Calculated properties

## rhombohedral potassium magnesium beryllium fluoride (KMgBe3F9) (R3)
r2SCAN0 results
calculated direct gap Eg^dir: 11.11 eV
ρ: 2.23 g cm⁻³
decomposition energy ΔEd (compound minus competing phases): 11 meV per atom

## orthorhombic protactinium manganese phosphide (PaMn2P2) (Pnma)
DFT (PBE) results
ΔHf: -0.8 eV/atom

## orthorhombic Na2GeN2 (Pbcn), no spin
r2SCAN+rVV10 results
calculated bandgap: 2.0 eV

## orthorhombic YbAs2O4Cl (Pnc2)
r2SCAN meta-GGA results
ΔHf: -2.0 eV/atom

## orthorhombic potassium ruthenium phosphide (KRu4P4) (Cmmm)
r2SCAN+rVV10 results
net magnetization: 0.0 Bohr magnetons per atom

## cubic potassium barium phosphide (KBaP) (F-43m)
r2SCAN meta-GGA results
calculated bandgap: 1.5 eV

## tetragonal barium rhodium oxide (Ba3RhO5) (P4/mmm)
r2SCAN meta-GGA results
remark: the magnetic order is undecided
net magnetization: 0.0 Bohr magnetons per atom

## monoclinic Fe(OH)Cl (Cc)
r2SCAN+U results
net magnetization: 0.0 Bohr magnetons per atom